compound, symmetry, system, theory, remark, result
gas-phase dissociation HfF4(py) → HfF4 + pyridine, -, py: pyridine, PBE0-D3(BJ)//ωB97X-D3(BJ), not checked against measurements, bond dissociation energy D_0 1.07 eV
rutile TiO2, P42/mnm, Al interstitial defect, r2SCAN, a lower state may be missing, number of unpaired electrons (q = +3) 0.0; number of unpaired electrons (q = +2) 1
[CrOF4(OH)]− in water, -, "singlet state, octahedral geometry", B3LYP-D4/C-PCM with 12 explicit outer waters, a relaxation didn't converge; a species often fell apart among outer waters, average first-shell Cr–F distance 1.869 angstrom; Cr–oxo bond length (avg.) 1.535 angstrom; Cr–O(H) bond length (avg.) 1.749 angstrom; number of H-bonds donated by the solute to the outer waters 0.00; no. of H-bonds accepted from outer H₂O 6
reaction Rh(chd)* + O* → Rh* + cyclo[CH(O)CHCH2CH2CHCH]* on Rh(211), -, "chd: 1,3-cyclohexadiene", harmonic transition-state theory on optB88-vdW//rev-vdW-DF2, "the same calculation in rev-vdW-DF2 missed its lab check on barriers; the barrier may be too low, as DFT didn't follow the whole path", "log10(kf/s⁻¹) at 200 °C, per site at unit coverages -14.3; log10(kf/s⁻¹) at 300 °C, per site at unit coverages -9.6; log10(kf/s⁻¹) at 400 °C, per site at unit coverages -6.2; log10 of the reverse rate coefficient in s⁻¹ per surface site at 300 °C, for unit coverages of the reacting species 3.4"
CH2-bridged OSG (SiCOH) with CH2 at 25% of the bridging sites (modeled as Si32C16O48H32), -, "reaction Si-C + H2O → Si-OH + H-C of one molecule with one Si-C bond, site selected for a low-lying product state, Si–C distance 1.87 Å, first shell of 2 O and 2 C for the attacked Si, 2 H and 2 Si for the leaving C, Si–C–neighbor angles 107°, 111°, 116°", transition-state theory on r2SCAN+rVV10, not checked against measurements; the glass is a bond-switching model; no tunnelling or back reaction, pre-exponential factor including the ZPE term at 900 °C (log10 of the value in s⁻¹) 11.8
Al on the Hf sublattice paired with a missing O atom at the 180° ferroelectric domain wall on (010) in polar orthorhombic (Pca2₁) HfO2, -, "Pbca-type DW (tetragonal-mode reversal, no polar-layer shift), charge state +1, complex at (0, 0, 0) and (0.25, -0.25, -0.25) of the nonpolar parent, 3-coordinate O site, 53 Å² of DW per complex, DW migration with O crossing the cation plane", HSE06 on r2SCAN+rVV10 geometries, "not checked against measurements; a well on the path isn't counted; uncorrected for its images' field, which can attract the wall", "overall energy barrier for the domain wall to pass the defect, easier direction 1.149 eV; overall DW propagation barrier across the defect site (harder direction) 1.877 eV"
monoclinic HfO2, P21/c, "H interstitial defect adjacent to a N interstitial defect, total spin moment of 1 μB in the -1 charge state and 0 μB in the -2 charge state, with a metastable structure in the -2 charge state", HISS, "one charge is never the lowest (negative U); the same atoms are lower as another defect; the host also self-traps holes; from an extrapolated curve; such barriers missed their lab check, and real ones can be far lower", "classical hole-capture energy barrier from the crossing of the configuration-coordinate curves, initial charge -2 0.62 eV"
H at an interstitial site in amorphous In-Ga-Zn oxide (In:Ga:Zn = 3:1:1 at. ratio), -, "Δμ = 0 relative to ½H2, EF = CBM, sample 5 with 168 atoms", HSE06, a learned potential made the glass; not checked against measurements, "formation energy at the most stable site in charge state +1 -1.19 eV; lowest formation energy over sites at charge -1, considering only hydride configurations at -1 0.81 eV"
B-Ta2O5, -, substitutional Cu on the Ta site, r2SCAN, the spin is unsure, "local magnetic moment on the Cu atom in charge state +1, within its PAW sphere -0.08 Bohr magnetons; local magnetic moment on the Cu atom in charge state -2, within its PAW sphere 1.01 Bohr magnetons; local magnetic moment on the Cu atom in charge state -3, within its PAW sphere 0.71 Bohr magnetons"
RuO3* → RuO2* + O* on Ru(0001) precovered with 9.8 O/nm², -, A = 1.02 nm², RPBE//rev-vdW-DF2, this method puts whole depositions too far uphill, ΔE_rxn (species adsorbed separately) -0.46 eV
the reaction AlH3(N(CH3)3)* → AlH2(N(CH3)3)* + H* on Al/Rh-terminated RhAl(110), -, -, r2SCAN+rVV10//rev-vdW-DF2, the same calculation in rev-vdW-DF2 missed its lab check; it probably has a faster way to split, "ETS − EIS, with the adsorbed reactant as initial state 0.07 eV; transition-state energy relative to the gas-phase reactant -3.56 eV"
reaction Ir(MeCp)(chd)* → Ir(MeCp)* + chd* on Ir(211), -, "chd: 1,3-cyclohexadiene", RPBE//rev-vdW-DF2, this method puts whole depositions too far uphill, ΔE_rxn (species adsorbed separately) -1.96 eV
α-cristobalite SiO2(101) with 4.9 single silanols per nm², -, "O atom (in C6H20HfN3O3Zr; bonded to H and Hf; accepting an H bond from O) of the adsorbed product of the step Hf-O-H* + Zr(NMe2)4 → Hf-O-Zr(NMe2)3* + HNMe2 (earlier: HfCl4 binds at O-H and loses Cl as HCl, then H2O replaces the grafted group's Cl with OH, releasing HCl (three times)), coverage 0.61 per nm²", r2SCAN ΔSCF on r2SCAN+rVV10 geometries, not checked against measurements; the product may have lower forms, O 1s binding energy shift relative to O bonded to 2 H in gas-phase H2O -1.97 eV; ΔBE_initial(O 1s) vs. O bonded to 2 H in H2O(g) 0.61 eV; final-state relaxation contribution to the O 1s chemical shift from oxygen bonded to 2 hydrogen atoms in the free H2O molecule -2.58 eV
(0001) surface of LaF3, -, "reaction La* + DME(g) → La(DME)* (DME = 1,2-dimethoxyethane) at a top La atom (originally bonded to 9 F), cell area 1.33 nm²", ωB97M-V//r2SCAN+rVV10, not checked against measurements, reaction energy of the ligand's uptake -1.28 eV
pristine Cu(111), -, "phenol adsorbed, 10 Pa gas pressure, 0.88 nm² cell", transition-state theory on optB88-vdW//r2SCAN+rVV10, not checked against measurements, "log₁₀ of the equilibrium fractional surface coverage of the undissociated molecule at 250 °C, reactions excluded -5.6"
model 2 of SiO2 on polar 4H-SiC surfaces, -, C atom (bonded to 4 Si at 1.89 to 1.94 Å; 1.9 Å from the defect's centre; 1.3 Å into the 4H-SiC from the interface at the Si face (0001) of 4H-SiC) at a Si dangling bond (backed by three C) (charge 0; spin moment 1 μB; 0.8 Å into the 4H-SiC from the interface at the Si face (0001) of 4H-SiC) in a stack, PBEsol ΔSCF on HSE06 geometries, atoms' shifts narrowly missed their lab check; one small model of the interface, "C 1s chemical shift due to initial-state effects, relative to the same atom in the defect-free system 0.16 eV; ΔEB^final(C 1s), screening term only, vs. the same atom without the defect -0.09 eV"